Relaxed structures from a DFT study of the reaction Co(CH2CHCH2)(CO)3* → Co(CH2CHCH)(CO)3* + H* on Si-terminated CoSi2(111) precovered with 6.1 I per nm²

They can include metastable forms and reference structures, such as a clean host or a free molecule. Learned potentials proposed many of the starting structures, and made any amorphous part.

A slab (Co48I9Si96), relaxed in rev-vdW-DF2 with the first 72 atoms held:
153
Lattice="13.1029 0 0 -6.5515 11.3475 0 0 0 30" pbc="T T F"
Si 4.368 0 6
Si 10.919 0 6
Si 1.092 1.891 6
Si 7.643 1.891 6
Si -2.184 3.783 6
Si 4.368 3.783 6
Si 1.092 5.674 6
Si 7.643 5.674 6
Si -2.184 7.565 6
Si 4.368 7.565 6
Si -5.46 9.456 6
Si 1.092 9.456 6
Co 2.184 0 6.772
Co 8.735 0 6.772
Co -1.092 1.891 6.772
Co 5.46 1.891 6.772
Co 2.184 3.783 6.772
Co 8.735 3.783 6.772
Co -1.092 5.674 6.772
Co 5.459 5.674 6.772
Co -4.368 7.565 6.772
Co 2.184 7.565 6.772
Co -1.092 9.456 6.772
Co 5.459 9.456 6.772
Si 0 0 7.544
Si 6.551 0 7.544
Si 3.276 1.891 7.544
Si 9.827 1.891 7.544
Si 0 3.783 7.544
Si 6.551 3.783 7.544
Si -3.276 5.674 7.544
Si 3.276 5.674 7.544
Si 0 7.565 7.544
Si 6.551 7.565 7.544
Si -3.276 9.456 7.544
Si 3.276 9.456 7.544
Si 2.184 0 9.088
Si 8.735 0 9.088
Si -1.092 1.891 9.088
Si 5.46 1.891 9.088
Si 2.184 3.783 9.088
Si 8.735 3.783 9.088
Si -1.092 5.674 9.088
Si 5.459 5.674 9.088
Si -4.368 7.565 9.088
Si 2.184 7.565 9.088
Si -1.092 9.456 9.088
Si 5.459 9.456 9.088
Co 0 0 9.861
Co 6.551 0 9.861
Co 3.276 1.891 9.861
Co 9.827 1.891 9.861
Co 0 3.783 9.861
Co 6.551 3.783 9.861
Co -3.276 5.674 9.861
Co 3.276 5.674 9.861
Co 0 7.565 9.861
Co 6.551 7.565 9.861
Co -3.276 9.456 9.861
Co 3.276 9.456 9.861
Si 4.368 0 10.633
Si 10.919 0 10.633
Si 1.092 1.891 10.633
Si 7.643 1.891 10.633
Si -2.184 3.783 10.633
Si 4.368 3.783 10.633
Si 1.092 5.674 10.633
Si 7.643 5.674 10.633
Si -2.184 7.565 10.633
Si 4.368 7.565 10.633
Si -5.46 9.456 10.633
Si 1.092 9.456 10.633
Si 0.02 0.005 12.17
Si 3.306 1.898 12.169
Si 9.825 1.901 12.167
Si 0.017 3.787 12.168
Si 6.546 3.798 12.172
Si -3.285 5.689 12.171
Si 3.274 5.669 12.176
Si -0.019 7.543 12.171
Si 6.542 7.584 12.169
Si 3.266 9.442 12.171
Si -3.27 9.457 12.175
Si -0.009 11.336 12.169
Co 1.127 1.9 12.94
Co 7.628 1.891 12.92
Co -2.172 3.799 12.918
Co 7.629 5.701 12.95
Co 1.071 9.432 12.941
Co 4.373 11.345 12.9
Co 4.378 0.004 12.99
Co 4.381 3.79 13
Co 1.086 5.668 12.991
Co -2.195 7.559 12.999
Co 4.359 7.564 12.976
Co -5.453 9.466 12.976
Si -1.081 1.891 13.643
Si 8.734 3.791 13.647
Si 2.184 11.339 13.643
Si 2.198 0.005 13.718
Si 5.472 1.894 13.742
Si 2.199 3.787 13.732
Si -1.099 5.666 13.741
Si 5.46 5.691 13.743
Si 2.175 7.557 13.717
Si 8.721 7.575 13.742
Si -1.101 9.446 13.73
Si 5.455 9.467 13.697
Si 10.901 0.019 15.171
Si 1.108 1.889 15.198
Si 7.663 1.869 15.187
Si 10.921 3.75 15.184
Si 7.65 5.651 15.219
Si 4.346 7.579 15.249
Si 1.076 9.436 15.2
Si -5.472 9.478 15.248
Si 4.418 3.768 15.277
Si 1.074 5.637 15.267
Si -2.205 7.511 15.277
Si -2.152 11.341 15.266
Co 12.005 1.879 15.947
Co 8.754 3.741 15.941
Co 2.188 11.341 15.946
Co 5.43 9.495 16.039
Co 2.164 0.036 16.082
Co 5.483 1.904 16.136
Co 2.173 3.802 16.103
Co -1.123 5.655 16.134
Co 5.467 5.701 16.132
Co 2.153 7.594 16.079
Co 8.697 7.568 16.13
Co -1.114 9.472 16.102
Si 13.048 0.079 16.564
Si 3.295 1.899 16.559
Si 9.828 1.881 16.63
Si -0.04 3.694 16.586
Si 6.665 3.774 16.62
Si 9.771 5.57 16.616
Si 3.276 5.689 16.553
Si -0.025 7.548 16.556
Si 6.519 7.611 16.553
Si -3.298 9.459 16.552
Si 3.224 9.538 16.562
Si 0.091 11.331 16.588
I 6.065 1.351 18.727
I 2.437 3.112 18.694
I -0.945 4.867 18.726
I 5.819 5.092 18.73
I 2.505 6.965 18.694
I 9.042 6.951 18.729
I -0.655 8.892 18.693
I 5.581 9.222 18.704
I -4.028 10.757 18.695
